{"formula": "BaPt₃B₂", "sg": "P6/mmm", "xc": "PET-MAD-S 1.6 (machine-learned potential)", "elastic tensor component C44 [GPa]": 61.71, "Poisson's ratio (Hill)": 0.336, "vL (polycrystal) [km s⁻¹]": 4.301, "speed of sound (shear waves, polycrystal) [km s⁻¹]": 2.138, "Debye temperature derived from elastic moduli [K]": 287.8}
{"formula": "ScAgTe₂", "sg": "P3̄m1", "xc": "GGA-PBEsol", "elastic tensor component C44 [GPa]": 24.03, "Poisson's ratio (Hill)": 0.338, "vL (polycrystal) [km s⁻¹]": 3.711, "speed of sound (shear waves, polycrystal) [km s⁻¹]": 1.838, "Debye temperature derived from elastic moduli [K]": 209.7}